Within PET-OMAD-S (machine-learned potential), MgAl2CGe (P3m1) is found to have a bulk elastic modulus of 89 GPa.
Within PET-OMat-S (machine-learned potential), B2 NiMn is found to have a bulk elastic modulus of 162 GPa.
orthorhombic TiSiO4 (Cmmm) was studied in DFT-PBE, where its bulk elastic modulus equals 236 GPa.
Within GFN1-xTB (tight binding), B1 VC is found to have a bulk elastic modulus of 213 GPa.
Within SevenNet-l3i5 (machine-learned potential), orthorhombic AlTaO4 (Pnc2) is found to have a bulk elastic modulus of 200 GPa.
trigonal ZnSiN2 (P3m1) was studied in optB88-vdW, where its bulk elastic modulus equals 163 GPa.
trigonal Sr2CaO3 (P-3m1) was studied in revPBE+D3, where its bulk elastic modulus equals 91 GPa.
Within PET-OMAD-S (machine-learned potential), tetragonal Li2Cu2SeTe (P4mm) is found to have a bulk elastic modulus of 45 GPa.